| formula | symmetry | system | functional | EA [eV] |
|---|---|---|---|---|
| CoSb2-type RhP2(100) | - | film 15.8 angstroms in thickness | rev-vdW-DF2 | 5.34 |
| CaZrO3 | R-3 | (10-11) surface, 9.2 Å film | HSE12s | 1.21 |
| monoclinic Mg2Cd2S3Se(010) | No. 8 | film 10.3 angstroms in thickness | sX-LDA | 3.93 |
| Ba2AuCuAs2 | P-6m2 | (11-20) surface, 4.4 Å film | DFT (r2SCAN) | 2.08 |